wolframite-type ScNbO4 in P2/c by r2SCAN's harmonic phonons -> zero-point shift of the gap at a fixed lattice, with r2SCAN's phonons -584 meV, shift of the gap at 300 K at a fixed lattice, with r2SCAN's phonons -674 meV
BiIn5 in R32, no. 155 by DFT (PBEsol) -> volume 26.7 Å³/atom